Calculated properties

1. MnFe4Ir15 (P4/mmm): HSE theoretical band-gap energy 0.00 eV
2. C14H20N2NiO8S2 (P-1, triclinic): HSE theoretical band-gap energy 3.92 eV
3. TlAlPo2 (I4/mcm, tetragonal): r2SCAN+rVV10 theoretical band-gap energy 0.50 eV
4. double perovskite Sr2CuIrO6: HSE theoretical band-gap energy 1.77 eV
5. Sr2Rh3Ir2B4 (Fmmm): r²SCAN theoretical band-gap energy 0.00 eV
6. CaMn(SO4)2 (C2/m): HSE theoretical band-gap energy 6.19 eV
7. Pd4Au3Ga (I4/mmm, tetragonal): HSE theoretical band-gap energy 0.00 eV
8. Sr5Sb4 (Cmce): r2SCAN+rVV10 theoretical band-gap energy 0.29 eV
9. YAg(SO4)2 (R-3, rhombohedral): HSE theoretical band-gap energy 5.67 eV
10. RbCr3S5 (C2/m, monoclinic): HSE theoretical band-gap energy 2.11 eV
11. Na4Ce3MnSe8 (R-3m, rhombohedral): r2SCAN+rVV10 theoretical band-gap energy 0.00 eV
12. Ce2UP3 (P-3m1, trigonal): r2SCAN+rVV10 theoretical band-gap energy 0.00 eV
13. ErPtZn (Pnma): r²SCAN (remark: 4f levels left out) theoretical band-gap energy 0.00 eV
14. FeInO2Cl2 (Pmm2, orthorhombic): HSE theoretical band-gap energy 3.42 eV
15. SrBi2ZrO6 (R3): r²SCAN theoretical band-gap energy 3.53 eV
16. SrCeCuSe4 (P21/m, monoclinic): HSE theoretical band-gap energy 0.00 eV
17. Li6NI2Br (I4/m, tetragonal): HSE theoretical band-gap energy 3.54 eV
18. CsTmMnCl6 (P312, trigonal): HSE (remark: 4f levels left out) theoretical band-gap energy 5.54 eV
19. Ac2GeF8 (C2, monoclinic): r²SCAN theoretical band-gap energy 4.87 eV
20. Na3Ga(HPO4)(PO4)(OH) (C2/m, monoclinic): HSE theoretical band-gap energy 6.09 eV
21. BaAg2GeSe2S2 (Fmm2, orthorhombic): r2SCAN+rVV10 theoretical band-gap energy 0.65 eV
22. Fe3ZnGe (R-3m, rhombohedral): HSE theoretical band-gap energy 0.00 eV
23. K2AmCl8 (C2/m, monoclinic): HSE theoretical band-gap energy 1.81 eV
24. Cs2Ac2US6 (C2/m, monoclinic): HSE theoretical band-gap energy 2.78 eV